With HSE06 hybrid DFT, we obtain for the C_B-C_B complex in BN (F-43m, cubic) (charge -1, spin 1/2, about C1 symmetry, nucleus: B with 4 N at 1.53 to 1.56 Å, 2.5 Å from the atom with the most spin) (remark: this charge is never the stable one; in a test radical the isotropic part was over 25% off the all-electron value) an isotropic ¹¹B hyperfine coupling a of 16.5 MHz and an axial ¹¹B hyperfine coupling b (A∥ = a + 2b) of 1.73 MHz.